DFT results

At the HSE06 on r2SCAN geometries level, the intrinsic Frank partial in Ge (germanium) (Fd-3m) (Burgers vector 1/3⟨111⟩, line along ⟨110⟩, fault plane (111), core structure: 5/7 ring, with every atom fourfold, dipole array with cores 17 Å apart) (remark: this method missed its lab check; the cell has little or no gap, so it may not be converged) shows a topmost filled level measured from the top of the bulk valence band, at a bulk gap of 0.77 eV of 0.06 eV and an E_LUMO − E_VBM(bulk) (bulk Eg = 0.77 eV) of 0.28 eV.